Simulation summary

HoAsO4 (I41/amd), electrons
functional: DFT-HSE06
thermopower S with 1e+18 carriers/cm³ at 300 K: -388 μV K⁻¹
thermopower S with 1e+19 carriers/cm³ at 300 K: -199 μV K⁻¹
thermopower S with 1e+20 carriers/cm³ at 300 K: -62 μV K⁻¹

TaSeO5 (P1), electrons as charge carriers
functional: HSE06 with spin–orbit coupling
thermopower S with 1e+18 carriers/cm³ at 300 K: -542 μV K⁻¹
thermopower S with 1e+19 carriers/cm³ at 300 K: -347 μV K⁻¹
thermopower S with 1e+20 carriers/cm³ at 300 K: -175 μV K⁻¹
thermopower S with 1e+21 carriers/cm³ at 300 K: -54 μV K⁻¹

NaAuF4 (I4/mcm), electrons as charge carriers
functional: r²SCAN with spin–orbit coupling
thermopower S with 1e+18 carriers/cm³ at 300 K: -754 μV K⁻¹
thermopower S with 1e+19 carriers/cm³ at 300 K: -556 μV K⁻¹
thermopower S with 1e+20 carriers/cm³ at 300 K: -358 μV K⁻¹
thermopower S with 1e+21 carriers/cm³ at 300 K: -164 μV K⁻¹

CaAgAs (P-62m), electrons as charge carriers
functional: r²SCAN with spin–orbit coupling
remark: The undoped crystal's own electrons and holes change the coefficient by 10 μV/K or more up to 10¹⁸ per cm³ at 300 K, up to 10¹⁹ at 600 K and up to 10¹⁹ at 900 K, and the second set's often at heavier doping and lower temperature too. Those values, of which some even have their sign reversed, hang on the gap, and on giving electrons and holes the same relaxation time. r2SCAN usually makes a gap too narrow. HSE06 gives these bands a gap of 0.07 eV
thermopower S with 1e+18 carriers/cm³ at 300 K: -33 μV K⁻¹
thermopower S with 1e+19 carriers/cm³ at 300 K: -107 μV K⁻¹
thermopower S with 1e+20 carriers/cm³ at 300 K: -25 μV K⁻¹

CuSbAs2 (I-42d), electrons as charge carriers
functional: r²SCAN with spin–orbit coupling
remark: The undoped crystal's own electrons and holes change the coefficient by 10 μV/K or more up to 10²⁰ per cm³ at 300 K, up to 10²⁰ at 600 K and up to 10²¹ at 900 K, and the second set's often at heavier doping and lower temperature too. Those values, of which some even have their sign reversed, hang on the overlap, and on giving electrons and holes the same relaxation time. r2SCAN can close a real gap. HSE06 gives these bands no gap
thermopower S with 1e+18 carriers/cm³ at 300 K: 2 μV K⁻¹
thermopower S with 1e+19 carriers/cm³ at 300 K: 1 μV K⁻¹
thermopower S with 1e+20 carriers/cm³ at 300 K: -11 μV K⁻¹
thermopower S with 1e+21 carriers/cm³ at 300 K: -36 μV K⁻¹

AgF (P63/mmc), electrons as charge carriers
functional: HSE06 with spin–orbit coupling
thermopower S with 1e+18 carriers/cm³ at 300 K: -386 μV K⁻¹
thermopower S with 1e+19 carriers/cm³ at 300 K: -198 μV K⁻¹
thermopower S with 1e+20 carriers/cm³ at 300 K: -61 μV K⁻¹

Na3MgHP2O8 (P-1), electrons
functional: HSE06 with spin–orbit coupling
thermopower S with 1e+18 carriers/cm³ at 300 K: -400 μV K⁻¹
thermopower S with 1e+19 carriers/cm³ at 300 K: -210 μV K⁻¹
thermopower S with 1e+20 carriers/cm³ at 300 K: -67 μV K⁻¹

Ag3(SeO4)F (P-43m), holes
functional: r²SCAN with spin–orbit coupling
remark: The undoped crystal's own electrons and holes change the coefficient by 10 μV/K or more up to 10¹⁸ per cm³ at 600 K and up to 10²⁰ at 900 K, and the second set's often at heavier doping and lower temperature too. Those values, of which some even have their sign reversed, hang on the gap, and on giving electrons and holes the same relaxation time. r2SCAN usually makes a gap too narrow. HSE06 gives these bands a gap of 1.97 eV
thermopower S with 1e+18 carriers/cm³ at 300 K: 672 μV K⁻¹
thermopower S with 1e+19 carriers/cm³ at 300 K: 475 μV K⁻¹
thermopower S with 1e+20 carriers/cm³ at 300 K: 281 μV K⁻¹
thermopower S with 1e+21 carriers/cm³ at 300 K: 122 μV K⁻¹

BaSr3Ti4O12 (P4/mmm), holes
functional: r²SCAN with spin–orbit coupling
thermopower S with 1e+18 carriers/cm³ at 300 K: 716 μV K⁻¹
thermopower S with 1e+19 carriers/cm³ at 300 K: 518 μV K⁻¹
thermopower S with 1e+20 carriers/cm³ at 300 K: 323 μV K⁻¹
thermopower S with 1e+21 carriers/cm³ at 300 K: 145 μV K⁻¹

Mg2HfO4 (Fd-3m), holes
functional: HSE06 with spin–orbit coupling
thermopower S with 1e+18 carriers/cm³ at 300 K: 760 μV K⁻¹
thermopower S with 1e+19 carriers/cm³ at 300 K: 562 μV K⁻¹
thermopower S with 1e+20 carriers/cm³ at 300 K: 364 μV K⁻¹
thermopower S with 1e+21 carriers/cm³ at 300 K: 176 μV K⁻¹

proustite (Ag3AsS3), electrons as charge carriers
functional: HSE06 with spin–orbit coupling
thermopower S with 1e+18 carriers/cm³ at 300 K: -507 μV K⁻¹
thermopower S with 1e+19 carriers/cm³ at 300 K: -313 μV K⁻¹
thermopower S with 1e+20 carriers/cm³ at 300 K: -147 μV K⁻¹
thermopower S with 1e+21 carriers/cm³ at 300 K: -48 μV K⁻¹

La3YSc4O12 (Pm), holes
functional: HSE06 with spin–orbit coupling
thermopower S with 1e+18 carriers/cm³ at 300 K: 675 μV K⁻¹
thermopower S with 1e+19 carriers/cm³ at 300 K: 478 μV K⁻¹
thermopower S with 1e+20 carriers/cm³ at 300 K: 290 μV K⁻¹
thermopower S with 1e+21 carriers/cm³ at 300 K: 137 μV K⁻¹

ordered Hg0.5Cd0.5Te (Pmn21), electrons as charge carriers
functional: r²SCAN with spin–orbit coupling
remark: The undoped crystal's own electrons and holes change the coefficient by 10 μV/K or more up to 10¹⁸ per cm³ at 600 K and up to 10¹⁸ at 900 K, and the second set's often at heavier doping and lower temperature too. Those values hang on the gap, and on giving electrons and holes the same relaxation time. r2SCAN usually makes a gap too narrow. HSE06 gives these bands a gap of 0.45 eV
thermopower S with 1e+18 carriers/cm³ at 300 K: -91 μV K⁻¹
thermopower S with 1e+19 carriers/cm³ at 300 K: -39 μV K⁻¹

Hg3BeTe4 (I-42m), electrons as charge carriers
functional: r²SCAN with spin–orbit coupling
remark: The undoped crystal's own electrons and holes change the coefficient by 10 μV/K or more up to 10¹⁸ per cm³ at 600 K and up to 10¹⁸ at 900 K, and the second set's often at heavier doping and lower temperature too. Those values hang on the gap, and on giving electrons and holes the same relaxation time. r2SCAN usually makes a gap too narrow. HSE06 gives these bands a gap of 0.60 eV
thermopower S with 1e+18 carriers/cm³ at 300 K: -112 μV K⁻¹
thermopower S with 1e+19 carriers/cm³ at 300 K: -41 μV K⁻¹

Be2GeSiAs4 (I-4), holes
functional: r²SCAN with spin–orbit coupling
remark: The undoped crystal's own electrons and holes change the coefficient by 10 μV/K or more up to 10¹⁸ per cm³ at 900 K, and the second set's often at heavier doping and lower temperature too. Those values hang on the gap, and on giving electrons and holes the same relaxation time. r2SCAN usually makes a gap too narrow. HSE06 gives these bands a gap of 1.15 eV
thermopower S with 1e+18 carriers/cm³ at 300 K: 436 μV K⁻¹
thermopower S with 1e+19 carriers/cm³ at 300 K: 249 μV K⁻¹
thermopower S with 1e+20 carriers/cm³ at 300 K: 105 μV K⁻¹
thermopower S with 1e+21 carriers/cm³ at 300 K: 37 μV K⁻¹

delafossite CuRhO2, electrons as charge carriers
functional: HSE06 with spin–orbit coupling
thermopower S with 1e+18 carriers/cm³ at 300 K: -586 μV K⁻¹
thermopower S with 1e+19 carriers/cm³ at 300 K: -389 μV K⁻¹
thermopower S with 1e+20 carriers/cm³ at 300 K: -200 μV K⁻¹
thermopower S with 1e+21 carriers/cm³ at 300 K: -62 μV K⁻¹

AuAlTe (C2/m), holes
functional: r²SCAN with spin–orbit coupling
remark: The undoped crystal's own electrons and holes change the coefficient by 10 μV/K or more up to 10²⁰ per cm³ at 300 K, up to 10²⁰ at 600 K and up to 10²⁰ at 900 K, and the second set's often at heavier doping and lower temperature too. Those values, of which some even have their sign reversed, hang on the overlap, and on giving electrons and holes the same relaxation time. r2SCAN can close a real gap. HSE06 gives these bands no gap
thermopower S with 1e+18 carriers/cm³ at 300 K: -8 μV K⁻¹
thermopower S with 1e+19 carriers/cm³ at 300 K: -8 μV K⁻¹
thermopower S with 1e+20 carriers/cm³ at 300 K: -3 μV K⁻¹
thermopower S with 1e+21 carriers/cm³ at 300 K: 20 μV K⁻¹

CrB-type SrSi (Cmcm), electrons as charge carriers
functional: r²SCAN with spin–orbit coupling
remark: The undoped crystal's own electrons and holes change the coefficient by 10 μV/K or more up to 10²¹ per cm³ at 300 K, up to 10²¹ at 600 K and up to 10²¹ at 900 K, and the second set's often at heavier doping and lower temperature too. Those values, of which some even have their sign reversed, hang on the overlap, and on giving electrons and holes the same relaxation time. r2SCAN can close a real gap
thermopower S with 1e+18 carriers/cm³ at 300 K: 1 μV K⁻¹
thermopower S with 1e+19 carriers/cm³ at 300 K: 1 μV K⁻¹
thermopower S with 1e+20 carriers/cm³ at 300 K: 1 μV K⁻¹
thermopower S with 1e+21 carriers/cm³ at 300 K: -1 μV K⁻¹

BaAgAuGeSe4 (C2), electrons as charge carriers
functional: r²SCAN with spin–orbit coupling
remark: The undoped crystal's own electrons and holes change the coefficient by 10 μV/K or more up to 10¹⁸ per cm³ at 600 K and up to 10¹⁹ at 900 K, and the second set's often at heavier doping and lower temperature too. Those values hang on the gap, and on giving electrons and holes the same relaxation time. r2SCAN usually makes a gap too narrow. HSE06 gives these bands a gap of 0.81 eV
thermopower S with 1e+18 carriers/cm³ at 300 K: -419 μV K⁻¹
thermopower S with 1e+19 carriers/cm³ at 300 K: -226 μV K⁻¹
thermopower S with 1e+20 carriers/cm³ at 300 K: -75 μV K⁻¹
thermopower S with 1e+21 carriers/cm³ at 300 K: -47 μV K⁻¹

ordered HgTe0.75S0.25 (P-4m2), holes
functional: r²SCAN with spin–orbit coupling
remark: The undoped crystal's own electrons and holes change the coefficient by 10 μV/K or more up to 10¹⁹ per cm³ at 300 K, up to 10²⁰ at 600 K and up to 10²⁰ at 900 K, and the second set's often at heavier doping and lower temperature too. Those values, of which some even have their sign reversed, hang on the gap, and on giving electrons and holes the same relaxation time. r2SCAN usually makes a gap too narrow. HSE06 gives these bands a gap of 0.02 eV
thermopower S with 1e+18 carriers/cm³ at 300 K: -25 μV K⁻¹
thermopower S with 1e+19 carriers/cm³ at 300 K: 142 μV K⁻¹
thermopower S with 1e+20 carriers/cm³ at 300 K: 95 μV K⁻¹
thermopower S with 1e+21 carriers/cm³ at 300 K: 25 μV K⁻¹

SrHfTeO6 (P-31c), electrons as charge carriers
functional: HSE06 with spin–orbit coupling
thermopower S with 1e+18 carriers/cm³ at 300 K: -446 μV K⁻¹
thermopower S with 1e+19 carriers/cm³ at 300 K: -254 μV K⁻¹
thermopower S with 1e+20 carriers/cm³ at 300 K: -98 μV K⁻¹
thermopower S with 1e+21 carriers/cm³ at 300 K: -31 μV K⁻¹

MgGa2SiAs4 (I-42m), holes
functional: r²SCAN with spin–orbit coupling
thermopower S with 1e+18 carriers/cm³ at 300 K: 439 μV K⁻¹
thermopower S with 1e+19 carriers/cm³ at 300 K: 261 μV K⁻¹
thermopower S with 1e+20 carriers/cm³ at 300 K: 127 μV K⁻¹
thermopower S with 1e+21 carriers/cm³ at 300 K: 48 μV K⁻¹

MgZr4O9 (C2/m), electrons as charge carriers
functional: r²SCAN with spin–orbit coupling
thermopower S with 1e+18 carriers/cm³ at 300 K: -581 μV K⁻¹
thermopower S with 1e+19 carriers/cm³ at 300 K: -383 μV K⁻¹
thermopower S with 1e+20 carriers/cm³ at 300 K: -190 μV K⁻¹
thermopower S with 1e+21 carriers/cm³ at 300 K: -44 μV K⁻¹

TlDyTe2 (R-3m), electrons as charge carriers
functional: r²SCAN with spin–orbit coupling
remark: The undoped crystal's own electrons and holes change the coefficient by 10 μV/K or more up to 10¹⁸ per cm³ at 600 K and up to 10¹⁹ at 900 K, and the second set's often at heavier doping and lower temperature too. Those values hang on the gap, and on giving electrons and holes the same relaxation time. r2SCAN usually makes a gap too narrow. In the DFT code and without spin-orbit coupling, HSE06 gives these bands a gap of 0.95 eV
thermopower S with 1e+18 carriers/cm³ at 300 K: -621 μV K⁻¹
thermopower S with 1e+19 carriers/cm³ at 300 K: -423 μV K⁻¹
thermopower S with 1e+20 carriers/cm³ at 300 K: -228 μV K⁻¹
thermopower S with 1e+21 carriers/cm³ at 300 K: -59 μV K⁻¹

NaCl·2H2O (P21/c), electrons
functional: HSE06 with spin–orbit coupling
thermopower S with 1e+18 carriers/cm³ at 300 K: -398 μV K⁻¹
thermopower S with 1e+19 carriers/cm³ at 300 K: -208 μV K⁻¹
thermopower S with 1e+20 carriers/cm³ at 300 K: -65 μV K⁻¹

monoclinic Cu2SiS3 (Cc), holes
functional: r²SCAN with spin–orbit coupling
thermopower S with 1e+18 carriers/cm³ at 300 K: 632 μV K⁻¹
thermopower S with 1e+19 carriers/cm³ at 300 K: 435 μV K⁻¹
thermopower S with 1e+20 carriers/cm³ at 300 K: 247 μV K⁻¹
thermopower S with 1e+21 carriers/cm³ at 300 K: 97 μV K⁻¹

Ta3O7F (Cmmm), electrons
functional: HSE06 with spin–orbit coupling
thermopower S with 1e+18 carriers/cm³ at 300 K: -520 μV K⁻¹
thermopower S with 1e+19 carriers/cm³ at 300 K: -325 μV K⁻¹
thermopower S with 1e+20 carriers/cm³ at 300 K: -151 μV K⁻¹
thermopower S with 1e+21 carriers/cm³ at 300 K: -37 μV K⁻¹

Li2Nb4O11 (C2/m), holes
functional: HSE06 with spin–orbit coupling
remark: The holes are so heavy that they may hop rather than move in bands, which the calculation assumes
thermopower S with 1e+18 carriers/cm³ at 300 K: 740 μV K⁻¹
thermopower S with 1e+19 carriers/cm³ at 300 K: 542 μV K⁻¹
thermopower S with 1e+20 carriers/cm³ at 300 K: 342 μV K⁻¹
thermopower S with 1e+21 carriers/cm³ at 300 K: 128 μV K⁻¹

ordered InTe0.5S2.5 (P1), electrons as charge carriers
functional: HSE06 with spin–orbit coupling
thermopower S with 1e+18 carriers/cm³ at 300 K: -523 μV K⁻¹
thermopower S with 1e+19 carriers/cm³ at 300 K: -329 μV K⁻¹
thermopower S with 1e+20 carriers/cm³ at 300 K: -162 μV K⁻¹
thermopower S with 1e+21 carriers/cm³ at 300 K: -49 μV K⁻¹

Be2SeS (P-4m2), holes
functional: r²SCAN with spin–orbit coupling
thermopower S with 1e+18 carriers/cm³ at 300 K: 461 μV K⁻¹
thermopower S with 1e+19 carriers/cm³ at 300 K: 276 μV K⁻¹
thermopower S with 1e+20 carriers/cm³ at 300 K: 140 μV K⁻¹
thermopower S with 1e+21 carriers/cm³ at 300 K: 51 μV K⁻¹

ZnIn2Se2S2 (P1), holes
functional: r²SCAN with spin–orbit coupling
thermopower S with 1e+18 carriers/cm³ at 300 K: 477 μV K⁻¹
thermopower S with 1e+19 carriers/cm³ at 300 K: 286 μV K⁻¹
thermopower S with 1e+20 carriers/cm³ at 300 K: 135 μV K⁻¹
thermopower S with 1e+21 carriers/cm³ at 300 K: 59 μV K⁻¹

Hg2SnSe4 (I-4), electrons as charge carriers
functional: HSE06 with spin–orbit coupling
thermopower S with 1e+18 carriers/cm³ at 300 K: -208 μV K⁻¹
thermopower S with 1e+19 carriers/cm³ at 300 K: -70 μV K⁻¹